Calculated properties

RuAl(110)/SiO₂(0001) coincidence interface (α-quartz, O-terminated), Ti on Al site, 1 solute per 1.26 nm², 10:6 surface unit cell match, twist angle 0°, SiO₂ strain 1.1% and -1%; RPBE (remark: the same calculation in r2SCAN missed its lab check; an idealized interface, with no sites tried inside the SiO2; the partner has distorted; the host has moments that may be an artifact; the interface was relaxed in a higher electronic state; the conductor would break within itself first; the fracture surfaces are metastable; the bare oxygen-rich face may have a lower form); Rice-Wang change in the work of separation per solute atom (negative if embrittling) (solute on the RuAl fracture surface) 0.57 eV
Sr/Mo-codoped ZrO₂ in the antipolar Pbca phase, 6.25 cation% Sr and 6.25 cation% Mo, fully relaxed Zr₂₈Sr₂Mo₂O₆₄ supercell, one special quasi-random structure; HSE06 on r2SCAN+rVV10 geometries (remark: not checked against measurements); highest filled level relative to the polar Pca21 phase's (aligned at the anions) 0.03 eV; lowest empty level relative to the polar Pca21 phase's (aligned at the anions) -0.16 eV
amorphous HfO2 on amorphous Al2O3, O atom (bonded to 2 Al at 1.78 to 1.79 Å and 1 Hf at 2.04 Å; 3.3 Å from the defect's centre; 1.0 Å into the amorphous Al2O3 from the interface) at interstitial H (charge +1; 0.6 Å into the amorphous HfO2 from the interface) in a stack; HSE (remark: one small model of the interface; includes a wider rearrangement of the stack); intrinsic-atomic-orbital (IAO) charge of O (ground state) -0.83 e
GeSe₂ (amorphous), one NH3 molecule; transition-state theory on rev-vdW-DF2 on r2SCAN+rVV10 geometries (remark: not checked against measurements; a learned potential made the glass; may hold only below about 10^2 Pa; uncertain by an order of magnitude or more; a real film may be far more permeable; in some cells a lower path may be missing, or the top is approximate, as no saddle converged, or one of the path's saddles is unconfirmed, so the barrier may be too low); log10 of the permeability in mol/(m s Pa) (dilute gas, 25 °C, median over 5 cells) -19.7
HfZrO4 (space group Pc), La on Hf's site next to La on Zr's site, an ordered alloy, in its lowest form at each charge; DD-r2SCAN (remark: not checked against measurements); lowest principal value of the elastic dipole (positive if it expands the crystal) (charge 0) 32.3 eV; middle principal value of the elastic dipole (positive if it expands the crystal) (charge 0) 41.8 eV; highest principal value of the elastic dipole (positive if it expands the crystal) (charge 0) 49.5 eV
gaseous YCl3(CO), name: carbonyltrichloroyttrium; G0W0@ωB97X-D3(BJ)//ωB97X-D3(BJ) (remark: not checked against measurements); binding energy of occupied level 1 (counted from the highest, with levels of like energy grouped) 11.6 eV; binding energy of occupied level 2 (counted from the highest, with levels of like energy grouped) 11.8 eV; binding energy of occupied level 3 (counted from the highest, with levels of like energy grouped) 12.3 eV; binding energy of occupied level 4 (counted from the highest, with levels of like energy grouped) 12.8 eV; binding energy of occupied level 5 (counted from the highest, with levels of like energy grouped) 16.8 eV; binding energy of occupied level 6 (counted from the highest, with levels of like energy grouped) 18.8 eV
Al(N(CH₃)₂)3 adsorbed on a (101̄1)-oriented, aluminum-terminated Ni₂Al₃ substrate; RPBE//rev-vdW-DF2 (remark: the same calculation in rev-vdW-DF2 missed its lab check on binding energies); harmonic free energy of adsorption at 10 Pa (200 °C) -0.06 eV; harmonic free energy of adsorption at 10 Pa (300 °C) 0.25 eV; harmonic free energy of adsorption at 10 Pa (400 °C) 0.55 eV
β-Ga2O3 (space group C2/m), interstitial Cl, in the growth that favours it most, with chemical potentials relative to the elements of -1.2 eV for Cl; r2SCAN with HSE06 band edges (remark: a lower state may be missing; an unsure finite-size correction; not checked against measurements); formation energy with Fermi level at valence band top (charge +3) 2.05 eV
near-interface Si-O bond (regular, non-defective) in the SiO₂/Si₀.₅Ge₀.₅(001) stack, Si₀.₅Ge₀.₅ strained to Si, 0.8 Å into the amorphous SiO2 from interface 1, total charge 0, reaction: Si-O + HF → Si-F + H-O; RPBE (remark: one path at one site in one model; an end point may not be fully relaxed; not checked against measurements); forward barrier 1.63 eV; reverse barrier 0.32 eV; reaction energy (final less initial state) 1.31 eV
PtAl2 (space group Fm-3m), Re migration by the vacancy mechanism, on Al's site, paired with a vacancy of Al; RPBE on r2SCAN geometries (remark: not checked against measurements; a structure wasn't relaxed in its final electronic state); solute-vacancy binding energy (positive if they attract) 0.53 eV
HfF₄(100) with a single extra HfF₄ formula unit, reaction Hf* + 4 F* + 4 Zn(C2H5)2(g) → Hf(C2H5)4(g) + 4 ZnF(C2H5)(g) at the added Hf atom (originally bonded to 6 F), periodic surface cell, 1.52 nm² in area; rev-vdW-DF2//r2SCAN+rVV10 (remark: r2SCAN+rVV10 missed its lab check on which materials etch); overall reaction energy per atom removed 6.21 eV
RuH(PF₃)₂* → RuH(PF₃)* + PF₃* on the (110) face of CsCl-type RuSi, Ru/Si-terminated, with an Si precoverage of 12.3 per nm², slab area 0.97 × 10⁻¹⁴ cm² per cell; optB88-vdW//rev-vdW-DF2 (remark: this method puts whole depositions too far uphill; the surface itself rearranges); reaction energy (each species adsorbed separately) 0.36 eV
ordered Ga₀.₇₅Al₀.₂₅P (space group P4̄3m), calcium replacing gallium, atomically ordered alloy, each species in equilibrium with its pure elemental phase; r2SCAN with HSE06 band edges (remark: not converged with the cell's size; not checked against measurements); formation energy with Fermi level in mid gap 0.61 eV; most stable charge with Fermi level in mid gap -1 e
atomic I adsorbed on Si-terminated tetragonal MoSi2(112) precovered with 3.6 (Cp) per nm², 1.65 nm² cell; optB88-vdW//rev-vdW-DF2 (remark: the same calculation in rev-vdW-DF2 missed its lab check on clean surfaces; the search may have missed a lower arrangement of the layer); adsorption energy (negative if bound) -2.16 eV
bare cubic TaN(100), distorted, Cl atom (bonded to Mo) of intact adsorbed MoOCl4, coverage 0.65 per nm²; PBEsol ΔSCF on r2SCAN+rVV10 geometries (remark: not checked against measurements; the thin slab distorts; the surface is metastable, as it has a lower form; partly dissociated, with a bond stretched by over 18%; the slab is probably too thin, so it may be 0.4 eV off; at best metastable, as a reacted form is lower); core-level Cl 2p3/2 binding-energy shift (relative to Cl bonded to Mo in gaseous MoOCl4, after adding the adsorbate-free surface's work function) -5.08 eV
Al(CH₃)I* → Al(CH₃)* + I* step on the (001) face of Al/Cu-terminated η2-CuAl, indexed with b < c < a; r2SCAN+rVV10//rev-vdW-DF2 (remark: this method puts whole depositions too far uphill); reaction energy (each species adsorbed separately) 0.07 eV